Na3Cu2F5 (space group I4/mmm), (110) surface, 4.8 Å film by PBEsol → ionization potential (IP) 4.10 eV
Hf1 Ti3 (space group Pmmm), (110) surface plane, film 9.7 angstroms in thickness by PBE (remark: doubtful: the cells may differ in a second way, such as a distortion that only some of them made, so their differences needn't come from the stated change) → DOS near E_F (about ±0.2 eV) 1.577 states/eV per atom